{"compound": "α-quartz GeO2", "space_group": "P3121, no. 152", "system": "Au incorporated on the Ge sublattice (AuGe)", "method": "DD-RSH-CAM", "distance between Au and its nearest neighbor O in the +4 charge state [Å]": 1.95, "Au displacement from the ideal lattice site, charge state +4 [Å]": 1.70, "distance between Au and its nearest neighbor O in the +3 charge state [Å]": 1.89, "Au displacement from the ideal lattice site, charge state +3 [Å]": 1.37, "distance between Au and its nearest neighbor O in the +2 charge state [Å]": 1.93, "Au displacement from the ideal lattice site, charge state +2 [Å]": 1.01}